Computed values

(010)-oriented orthorhombic ordered Mg$_{0.5}$Zn$_{0.5}$O surface (Pna2$_1$), MgZnO$_2$-terminated, with MgZnO$_2$, pattern: 2 of 2 that end so beneath by r2SCAN → surface energy per unit area 1.35 J m-2
gallium arsenide (GaAs), V$_{\mathrm{Ga}}$-mediated Y$_{\mathrm{Ga}}$ diffusion, zinc-blende, charge state -3 by r2SCAN (remark: this method missed its lab check) → E$_{mig}$ for diffusion in three dimensions 2.34 eV
Cu2MgSiSe4 (I-42m), (001) surface, ending in half a plane of Cu over 2 Se, from the bulk band edges by HSE06 → electron affinity (EA) 3.41 eV
(01$\bar{1}$2)-oriented rhombohedral Sc-Pt-Ag-In compound Sc$_4$PtAg$_2$In surface (R$\bar{3}$m), Ag-terminated, with Sc beneath by r2SCAN → direction-averaged surface stress (tensile positive) 2.0 N/m
monoclinic C$_6$H$_4$CdN$_4$S$_2$ (P2$_1$/m) by r2SCAN+rVV10 → E$_{exf}$ 14.6 meV/Å^2, exfoliation energy 30 meV atom⁻¹, ionization potential (IP) of the isolated layer 5.74 eV, E$_{vac}$ − E$_{CBM}$ (monolayer) 3.11 eV, monolayer thickness excluding van der Waals radii 6.61 angstrom
(100)-oriented monoclinic terbium oxyhydroxide surface, H-terminated, with 2 O beneath, from the bulk band edges by HSE06 (remark: 4f levels left out) → electron affinity (EA) 0.38 eV
L12 TiPd3 (Pm-3m), (111) surface, ending in TiPd3 over TiPd3 by r2SCAN → surface energy per unit area 1.70 J m-2
orthorhombic Ba$_5$Si$_2$N$_6$ (P2$_1$2$_1$2$_1$), Si vacancy (V$_{\mathrm{Si}}$), 4a site (0.19, 0.38, 0.15), in equilibrium with the host's decomposition products by r2SCAN with HSE06 band edges → formation energy at the VBM for charge state +4 -0.99 eV, formation energy at the VBM for charge state +3 -0.49 eV, formation energy at the VBM for charge state +2 -0.09 eV, formation energy at the VBM for charge state -1 4.44 eV
(201)-oriented orthorhombic ordered Ta$_{0.75}$Nb$_{0.25}$C surface (Cmmm), Ta$_3$NbC$_4$-terminated, with Ta$_3$NbC$_4$ beneath by r2SCAN → work function Φ 3.57 eV
rutile MgF2 (P42/mnm) by r2SCAN → E_above_hull 0.0 meV atom⁻¹, cohesive energy 4.99 eV/atom, crystal density 3.18 g cm⁻³ [experiment: cohesive energy 4.91 eV per atom (heats of formation), density 3.18 g/cm³ (Irtran-1)]
cuprite (cuprous oxide), Na–Na complex (Na$_{\mathrm{Cu}}$–Na$_{\mathrm{Cu}}$) by HSE06 → complex binding energy for Fermi level at the valence band maximum (> 0 is attractive) 0.08 eV, complex binding energy for Fermi level in the middle of the gap (> 0 is attractive) 0.08 eV, complex binding energy for Fermi level at the conduction band minimum (> 0 is attractive) 0.08 eV, complex binding energy for neutral pair from neutral constituents (> 0 is attractive) 0.08 eV
tetragonal barium ruthenium germanide (BaRuGe) (P4/nmm) by r2SCAN+rVV10 → calculated electronic band gap of a single layer 0.05 eV, calculated minimum direct band gap of the monolayer 0.11 eV